According to r2SCAN+rVV10, a neutral Si vacancy in CsCl-type RuSi [Pm-3m] (32-atom cell) has a density of states within about 0.4 eV of the Fermi level of 0.240 states/eV per atom.
At the RPBE level, a neutral Vac_Ga center in YGa₂ [P6/mmm, No. 191] (24-atom supercell) shows a density of states within about 0.4 eV of the Fermi level of 0.508 states/eV per atom.